{"compound": "amorphous Ga-Zn mixed oxide with a molar Ga-to-Zn ratio of 5:1", "system": "Ga atom (bonded to 4 O; 3.85 Å from the defect) (the lower in coupling of 2 such) at interstitial H (charge +1; as a hydroxyl; nearest metals Ga at 2.5 Å, Ga at 2.5 Å, Zn at 2.6 Å, Zn at 2.9 Å and Ga at 3.1 Å)", "method": "HSE06 on r2SCAN geometries", "remark": "such values missed their lab check; a learned potential made the glass", "⁷¹Ga NMR quadrupolar coupling parameter C_Q [MHz]": -26.3}